First-principles data

Ti<sub>2</sub>MnIr<sub>2</sub>CoAl<sub>2</sub> in P-4m2, substitutional Re impurity at the Mn site (ReMn), 1-in-4 replacement by r2SCAN+rVV10 (remark: doubtful: it includes the strain energy of another functional's geometry) -> substitution energy -1.05 eV
Ca2SnO4 in Imma, V substituting for Sn, 1 in 4 by PBEsol -> substitution energy -1.63 eV